Simulation summary

## Lu2WO6 [P212121]
DFT-r2SCAN results
electronic permittivity: 4.46
ionic permittivity: 13.6
refractive index: 2.11
birefringence: 0.036
reflectance below the gap: 0.128
electronic polarisability: 14.3 Å³ per formula unit

## SrS3 (strontium trisulfide) [P-42_1m, No. 113]
DFT-r2SCAN results
electronic permittivity: 5.69
ionic permittivity: 7.51
refractive index: 2.39
birefringence: 0.146
reflectance below the gap: 0.168
electronic polarisability: 13.1 Å³ per formula unit

## As3Mg2PSi2 [C2, No. 5]
DFT-r2SCAN results
electronic permittivity: 8.46
ionic permittivity: 2.21
refractive index: 2.91
birefringence: 0.070
reflectance below the gap: 0.238
electronic polarisability: 30.9 Å³ per formula unit

## NaSn2(PO4)3 [R-3]
DFT-r2SCAN results
electronic permittivity: 2.66
ionic permittivity: 4.28
refractive index: 1.63
birefringence: 0.007
reflectance below the gap: 0.057
electronic polarisability: 20.2 Å³ per formula unit

## AsCo3O8 [C2/m, No. 12]
r²SCAN+U and HSE06 results
electronic permittivity: 6.09
ionic permittivity: 5.35
refractive index: 2.47
birefringence: 0.525
reflectance below the gap: 0.179
electronic polarisability: 18.6 Å³ per formula unit

## CsF2Li [C2/c, No. 15]
DFT-HSE06 results
electronic permittivity: 2.16
refractive index: 1.47
birefringence: 0.005
reflectance below the gap: 0.036
electronic polarisability: 4.70 Å³ per formula unit

## Ag2Fe2O5Se2Sr3 [I4/mmm, No. 139]
DFT-HSE06 results
electronic permittivity: 5.79
refractive index: 2.41
birefringence: 0.021
reflectance below the gap: 0.171
electronic polarisability: 33.1 Å³ per formula unit

## Li2O6TeZr [R3, No. 146]
DFT-r2SCAN results
electronic permittivity: 3.97
ionic permittivity: 15.7
refractive index: 1.99
birefringence: 0.041
reflectance below the gap: 0.110
electronic polarisability: 12.7 Å³ per formula unit

## MoO6Sn2 [P4_2/mnm, No. 136]
DFT-HSE06 results
electronic permittivity: 4.68
refractive index: 2.16
birefringence: 0.134
reflectance below the gap: 0.135
electronic polarisability: 14.1 Å³ per formula unit

## BaGe2O5 (barium digermanate) [Cmce, No. 64]
DFT-r2SCAN results
electronic permittivity: 3.77
ionic permittivity: 9.69
refractive index: 1.94
birefringence: 0.088
reflectance below the gap: 0.102
electronic polarisability: 11.3 Å³ per formula unit

## BaSe4Y2 [Pnma, No. 62]
DFT-HSE06 results
electronic permittivity: 5.94
refractive index: 2.44
birefringence: 0.059
reflectance below the gap: 0.175
electronic polarisability: 29.8 Å³ per formula unit

## Sr2NbVO6 [I4/m]
DFT-HSE06 results
electronic permittivity: 4.89
refractive index: 2.21
birefringence: 0.013
reflectance below the gap: 0.142
electronic polarisability: 16.8 Å³ per formula unit